Calculated properties

a-Al₀.₇Hf₀.₃ON₀.₄₃/GaN
functional: r2SCAN with hybrid band edges
remark: a learned potential made the glass; this method failed a lab check: barrier for electrons
electron barrier height: 1.568 eV